First-principles data

Ag₅Au [No. 164], neutral Ag interstitial (Agᵢ), calculated in a cell of 24 atoms | GGA-PBEsol | density of states within about 0.4 eV of the Fermi level 0.249 states/eV per atom
In₅Ag₂ [No. 12], neutral C interstitial (Cᵢ), calculated in a cell of 28 atoms | GGA-PBEsol | density of states within about 0.4 eV of the Fermi level 0.390 states/eV per atom
B2 SiRu, neutral Ru vacancy (V_{Ru}), calculated in a cell of 32 atoms | GGA-PBEsol | density of states within about 0.4 eV of the Fermi level 0.212 states/eV per atom
NiFe₃B₂ [No. 42] | GGA-PBE | density of states within about 0.4 eV of the Fermi level 0.741 states/eV per atom | spin polarisation near the Fermi level -19.17 % | largest spin moment on one atom 2.030 μB
TiBiO₃ [No. 167] | r²SCAN | density of states within about 0.4 eV of the Fermi level 0.371 states/eV per atom
InPd₂Sr₂ [No. 2], Ag incorporated on the In sublattice (Ag_{In}), site fraction 1/6 | GGA-PBEsol | density of states within about 0.4 eV of the Fermi level 0.469 states/eV per atom
fcc copper, substitutional Pd (Pd_{Cu}), site fraction 1/27 | GGA-PBE | density of states within about 0.4 eV of the Fermi level 0.280 states/eV per atom
Au2CuSn3 [P63/mcm] | GGA-PBEsol | density of states within about 0.4 eV of the Fermi level 0.354 states/eV per atom
Ta4Co2N [Fd-3m], neutral Ta-on-Co antisite, 28-atom cell | GGA-PBE | density of states within about 0.4 eV of the Fermi level 0.888 states/eV per atom
rock-salt hafnium(III) nitride, neutral N interstitial (Nᵢ), calculated in a cell of 32 atoms | GGA-PBE | density of states within about 0.4 eV of the Fermi level 0.276 states/eV per atom
Al₄Ag₃ [No. 139], Au incorporated on the Ag sublattice (Au_{Ag}) (next to 12 Ag), site fraction 1/15 | GGA-PBEsol | density of states within about 0.4 eV of the Fermi level 0.305 states/eV per atom
CrB-type nickel monoboride, Cu incorporated on the Ni sublattice (Cu_{Ni}), site fraction 1/12 | r²SCAN | density of states within about 0.4 eV of the Fermi level 0.304 states/eV per atom
In2GaAs2Sb [P3m1], Sn substituting for In (next to 4 As), 12.5% Sn | PBE+rVV10L | density of states within about 0.4 eV of the Fermi level 0.146 states/eV per atom
TaNbC2 [P-3m1], Sb substituting for Nb, 12.5% Sb | SCAN | density of states within about 0.4 eV of the Fermi level 0.323 states/eV per atom
ordered Ta₁.₅Nb₁.₅Sn [No. 25] | GGA-PBEsol (remark: doubtful) | density of states within about 0.4 eV of the Fermi level 0.958 states/eV per atom
Ti3Sb [Pm-3n] | GGA-PBE (remark: doubtful: the average over energy may be far from the value at the Fermi level itself, and can even change the other way) | density of states within about 0.4 eV of the Fermi level 1.518 states/eV per atom
titanium monosulphide [No. 187], Pb incorporated on the Ti sublattice (Pb_{Ti}), site fraction 1/18 | vdW-DF-cx | density of states within about 0.4 eV of the Fermi level 0.431 states/eV per atom
SnVH [No. 187] | GGA-PBE | density of states within about 0.4 eV of the Fermi level 0.867 states/eV per atom
PtZrSi₂ [No. 31], Cu incorporated on the Pt sublattice (Cu_{Pt}), site fraction 1/8 | GGA-PBEsol | density of states within about 0.4 eV of the Fermi level 0.337 states/eV per atom
W₃NbS₈ [No. 187] | GFN1-xTB (tight binding) | density of states within about 0.4 eV of the Fermi level 0.264 states/eV per atom
indium monobismuthide [No. 129], Sn incorporated on the Bi sublattice (Sn_{Bi}), 6.25% Sn doping, +0.5% biaxial strain in the (001) plane | DFT-LDA | density of states within about 0.4 eV of the Fermi level 0.413 states/eV per atom
NbTi₂Hf₂C₃N₂ [No. 44] | r²SCAN | density of states within about 0.4 eV of the Fermi level 0.297 states/eV per atom | energy of mixing from Hf2Ti2NbN5 and Hf2Ti2NbC5 in the Imm2 structure -46.90 meV/atom
SnAuAg₂ [No. 156], Cd incorporated on the Ag sublattice (Cd_{Ag}) (next to 9 Ag and 3 Sn), 25% Cd substitution | PBEsol+SOC | density of states within about 0.4 eV of the Fermi level 0.331 states/eV per atom
MoGeSi [No. 107], neutral C interstitial (Cᵢ), calculated in a cell of 27 atoms | GGA-PBE | density of states within about 0.4 eV of the Fermi level 0.221 states/eV per atom